First-principles data

compound	space group	functional	remark	result
Pt$_2$YSi$_2$	I4/mmm, tetragonal	r2SCAN	elastically unstable	C11 223 GPa; C12 71.6 GPa; C13 148 GPa; C33 265 GPa; C44 73.1 GPa; C66 -14.2 GPa
KSrPO4	Pnma	r2SCAN	-	C11 130 GPa; C12 39.5 GPa; C13 38.6 GPa; C22 123 GPa; C23 43.9 GPa; C33 129 GPa